Calculated properties

compound	system	theory	remark	length of the Mo–H bond [Å]	length of the Mo–O bond [Å]	minimum bond distance r_min(Mo–Mo) [Å]	d_max(Mo–Mo) [Å]
Mo(110), with half a layer of O in threefold hollows (2×1)	surface Mo atom (bonded to H, O and 10 Mo; 1.2 Å below the adsorbate-free surface's top heavy atom; one of 2 alike) beside reacted AsH3 (split into AsH (on Mo) and 2 × H (on Mo)), coverage 0.89 per nm²	r2SCAN+rVV10	other products may be lower	1.99	2.04	2.61	3.22